Within BEEF-vdW, SiBi4Te7 (space group P-3m1, trigonal) is found to have a V/N of 35.3 Å^3/atom.
Within DFT (r2SCAN), the calcium cobalt gold silicide CaCoAuSi2 (space group I-4m2, tetragonal) is found to have a net magnetic moment μ of 0.28 μB per atom.
Within DFT (r2SCAN), AgHg2ScSe2S2 (space group P1, triclinic) is found to have an enthalpy of formation of -0.70 eV/atom.
Rb2CuAuC4 (space group P4/mmm) was studied in BEEF-vdW, where its calculated energy gap equals 2.19 eV.
Within r²SCAN+rVV10, Ge2TiCl7F (space group Cm, monoclinic) is found to have a V/N of 24.2 Å^3/atom.
Within DFT (LDA), AgAlSiTe4 (space group I-4, tetragonal) ([001] axis strained uniaxially by +1.6%) is found to have a calculated energy gap of 1.27 eV.
AcAgSO6 (space group P312, trigonal) was studied in rMS-RPBEl, where its enthalpy of formation equals -1.12 eV/atom.
the hafnium tungsten selenide HfWSe4 (space group P2/m, monoclinic) was studied in hybrid DFT (HSE06), where its mean density of states in a window of roughly ±0.2 eV centred on EF equals 0.419 states/eV per atom.
RhNiAl (space group P3m1) was studied in DFT (PBEsol), where its elastic stiffness constant C12 equals 123.7 GPa, its elastic stiffness constant C13 equals 102.3 GPa, its elastic stiffness constant C33 equals 355.1 GPa, its elastic stiffness constant C44 equals 84.77 GPa, its νH equals 0.283 and its polycrystalline longitudinal sound velocity equals 6.107 km/s.
Ni2Mn (space group P-3m1) was studied in hybrid DFT (HSE06) (remark: not the ground state), where its net magnetic moment μ equals 1.81 μB per atom.
Within PET-OMAD-S (machine-learned potential), the strontium gallium arsenide Sr3Ga2As4 (space group C2/m, monoclinic) (remark: without LO-TO splitting) is found to have a top zone-centre optical mode of 248 1/cm.
the scandium titanium tin nitride Sc3TiSn2N2 (space group P3m1, trigonal) ((0001) in-plane biaxial strain of +1.6%) was studied in r²SCAN+D3(BJ)-ATM, where its calculated energy gap equals 0.00 eV.
the barium strontium magnesium sulfide Ba2SrMgS4 (space group P2/m, monoclinic) was studied in DFT (r2SCAN), where its CBM effective mass equals 0.46 m0.
Within r²SCAN+rVV10, Bi3AsTe6 (space group R3m) is found to have a mh* (harmonic average over directions) of 0.140 m0.
Within DFT (r2SCAN), the yttrium nickel phosphide YNi2P2 (space group P4/nmm, tetragonal) is found to have a crystal density of 6.290 g/cm^3, a ⟨dNN⟩ of 2.410 Å, a length of lattice vector a of 3.972 Å, a length of lattice vector c of 8.978 Å and an average first-shell bond length around the Ni site of 2.275 Å.
Within DFT (r2SCAN), the vanadium manganese gallium carbide VMnGaC (space group P-6m2, hexagonal) is found to have a mean density of states in a window of roughly ±0.2 eV centred on EF of 0.349 states/eV per atom, an electron spin polarization in an energy window around EF of -37.11 % and a largest atomic spin magnetic moment of 2.915 μ_B.
ordered Cs0.5K2.5P (space group P3m1, trigonal) (constrained to the RbK5P2 lattice) was studied in HSEsol, where its CBM effective mass equals 0.20 m0.
Within DFT (LDA), the lithium iron phosphide Li4FeP2 (space group Immm, orthorhombic) is found to have a mean density of states in a window of roughly ±0.2 eV centred on EF of 0.499 states/eV per atom, an electron spin polarization in an energy window around EF of -34.56 %, an arithmetic mean of the Voigt and Reuss shear moduli of 8.05 GPa, a VRH-averaged elastic modulus E of 20.99 GPa, a largest atomic spin magnetic moment of 2.341 μ_B and a magnetocrystalline anisotropy energy (positive for an easy axis) of 0.331 meV/atom.
Cd6S2SeTe3 (space group P3m1, trigonal) ([0001] axis strained uniaxially by -1%) was studied in SOGGA11-X, where its calculated energy gap equals 2.55 eV.
LaMnTiSn2 intermetallic (space group I-4m2, tetragonal) was studied in DFT (r2SCAN) (remark: doubtful), where its polycrystalline longitudinal sound velocity equals 4.140 km/s, its transverse wave speed cT in a polycrystalline solid equals 2.186 km/s and its Debye temperature (elastic) equals 251.2 K.
Within DFT (PBEsol), ordered Mg0.25Cd0.25Zn0.25Hg0.25S (space group Pmm2, orthorhombic) (constrained to the MgCdZnHgSe4 lattice) is found to have an arithmetic mean of the Voigt and Reuss shear moduli of 21.23 GPa, a VRH-averaged elastic modulus E of 52.17 GPa, a νH of 0.229, a polycrystalline longitudinal sound velocity of 3.795 km/s and a transverse wave speed cT in a polycrystalline solid of 2.251 km/s.
Ba2Li2HfS5 (space group C2/m) was studied in DFT (PBEsol) (remark: without LO-TO splitting), where its top zone-centre optical mode equals 455 1/cm.
Within PBEsol+DMFT, CuC4N6 (space group P42/mnm, tetragonal) is found to have a largest long-lived d-shell local moment in the paramagnetic state of 0.720 μ_B and a largest instantaneous d-shell magnetic moment of 0.882 μ_B.
Within DFT (r2SCAN), AgAlGeS4 (space group C2, monoclinic) is found to have an onset of the high-absorption region (α ≥ 10/μm) of 3.119 eV, a 589 nm reflectivity of 21.97 %, a refractive index at 589 nm of 2.761, an imaginary refractive index (589 nm) of 0.087, a refractive index at 193 nm of 2.413 and an imaginary refractive index (193 nm) of 1.413.